Calculated properties

compound	symmetry	case	theory	remark	result
In7N3P3As	Cm	C substituting for P (site 1 of 3), 1 in 6	r2SCAN	-	DOS near EF (about ±0.4 eV) 0.139 states/eV per atom
BGa2Mg3Ru3	P-62m	-	r2SCAN	-	DOS near EF (about ±0.4 eV) 0.509 states/eV per atom
CHf2N2Nb2	C2	boron-for-carbon substitution (B_{C}), substitution level 1/5	PBEsol	doubtful: it relaxed to a cell whose proportions differ from the given one's by over 8%	DOS near EF (about ±0.4 eV) 0.441 states/eV per atom
VMo4Ge3	C2/c	neutral Mo-on-V antisite, 32-atom cell	HSE03	-	DOS near EF (about ±0.4 eV) 0.481 states/eV per atom
La3Ru	Pnma	zirconium-for-lanthanum substitution (Zr_{La}) (site 1 of 2), with 4.17% zirconium	PBEsol	-	DOS near EF (about ±0.4 eV) 1.140 states/eV per atom
Ni3ZnSi2	P6/mmm	Al substituting for Ni, 1 in 18	PBEsol	-	DOS near EF (about ±0.4 eV) 0.368 states/eV per atom
CuHf4Ir3	I4/mmm	zirconium-for-hafnium substitution (Zr_{Hf}), with 12.5% zirconium	HISS	-	DOS near EF (about ±0.4 eV) 0.373 states/eV per atom
Ge3Sc5	P6_3/mcm	tin-for-germanium substitution (Sn_{Ge}), substitution level 1/12	r²SCAN+D3(BJ)	-	DOS near EF (about ±0.4 eV) 0.573 states/eV per atom
LaSe5Y4	R-3m	neutral interstitial selenium (Se_{i}), 30-atom simulation cell	PBEsol	-	DOS near EF (about ±0.4 eV) 0.445 states/eV per atom
ordered PtSe1.6Te0.4	P-3m1	phosphorus-for-selenium substitution (P_{Se}) (site 3 of 4), substitution level 1/24	HSEsol	-	DOS near EF (about ±0.4 eV) 0.184 states/eV per atom
Nb5Ta	F-43m	-	optB88-vdW	-	DOS near EF (about ±0.4 eV) 1.012 states/eV per atom; alloy formation energy referenced to the Fd-3m phases of niobium and tantalum -10.46 meV/atom
TaNb3Cr3	P6mm	-	MS-B86bl	-	DOS near EF (about ±0.4 eV) 0.936 states/eV per atom
Sn4TaTi	I4/mcm	zirconium-for-tantalum substitution (Zr_{Ta}), substitution level 1/4	mBEEF	-	DOS near EF (about ±0.4 eV) 0.649 states/eV per atom
AsSb4Te7	P-3m1	-	HSE06+D3(BJ)	-	DOS near EF (about ±0.4 eV) 0.332 states/eV per atom
NbMnRh6	P4/mmm	neutral Rh vacancy (site 2 of 2), 32-atom cell	PBEsol	-	DOS near EF (about ±0.4 eV) 0.985 states/eV per atom; spin polarization P close to the Fermi level 18.42 %; net spin magnetic moment per cell 12.15 μB; maximum site-projected spin moment 3.316 μB
Hf2Nb2WC5	R3m	-	PBEsol	-	DOS near EF (about ±0.4 eV) 0.285 states/eV per atom
YAgSi	Pnma	-	WC	-	DOS near EF (about ±0.4 eV) 0.261 states/eV per atom
Fe2ZnAl	P4/mmm	-	HSE06	-	DOS near EF (about ±0.4 eV) 0.314 states/eV per atom; spin polarization P close to the Fermi level -30.74 %; maximum site-projected spin moment 3.088 μB
MoNi7	P-6m2	-	optB86b-vdW	-	DOS near EF (about ±0.4 eV) 1.449 states/eV per atom
C15b MgNi4Pr	-	neutral magnesium vacancy (V_{Mg}), 24-atom simulation cell	r2SCAN	doubtful: the cells may be in different spin or electronic states, so their differences needn't come from the stated change	DOS near EF (about ±0.4 eV) 1.095 states/eV per atom; spin polarization P close to the Fermi level 57.42 %
ordered Ta0.75Nb0.25Co2	P-4m2	molybdenum-for-tantalum substitution (Mo_{Ta}) (next to 12 Co and 4 Ta), substitution level 1/6	r2SCAN	-	DOS near EF (about ±0.4 eV) 0.992 states/eV per atom; spin polarization P close to the Fermi level -4.86 %; net spin magnetic moment per cell 26.32 μB; maximum site-projected spin moment 1.586 μB
ordered Hf0.5Ti0.5Nb0.5Ta0.5C2	P-1	-	r2SCAN	-	DOS near EF (about ±0.4 eV) 0.277 states/eV per atom; ΔH_mix relative to HfNbTi2C4 (C2/m) and HfNbTa2C4 (C2/m) -17.18 meV/atom
Ba3N3Ru	P6_3/m	neutral ruthenium vacancy (V_{Ru}), 28-atom simulation cell	r2SCAN	-	DOS near EF (about ±0.4 eV) 0.642 states/eV per atom
A15 Cr3Ge	-	cobalt-for-germanium substitution (Co_{Ge}), substitution level 1/8	r2SCAN	-	DOS near EF (about ±0.4 eV) 0.785 states/eV per atom
SrRh4Si3	P4/mmm	neutral Rh vacancy, 32-atom cell	HSE06	-	DOS near EF (about ±0.4 eV) 0.309 states/eV per atom
Zr5Al2Sn	Fmmm	Ti substituting for Zr (14-fold site), 1 in 20	PBEsol	-	DOS near EF (about ±0.4 eV) 1.180 states/eV per atom
Hf4Ti2Al3C3	C2/c	Ge substituting for C (site 2 of 2), 1 in 6	r²SCAN+SOC	-	DOS near EF (about ±0.4 eV) 0.396 states/eV per atom
Ga2Ge2La	P-3m1	-	HISS	-	DOS near EF (about ±0.4 eV) 0.253 states/eV per atom
AsCu3Se4	P-43m	phosphorus-for-selenium substitution (P_{Se}), with 25% phosphorus	LDA (VWN)	-	DOS near EF (about ±0.4 eV) 0.472 states/eV per atom
Te6Ti2Zr	P-31m	-	LDA	-	DOS near EF (about ±0.4 eV) 0.486 states/eV per atom
CaAuAl	P31m	-	HSE06	-	DOS near EF (about ±0.4 eV) 0.407 states/eV per atom
Hf3NiSb2Zr3	P31m	-	r2SCAN	-	DOS near EF (about ±0.4 eV) 0.653 states/eV per atom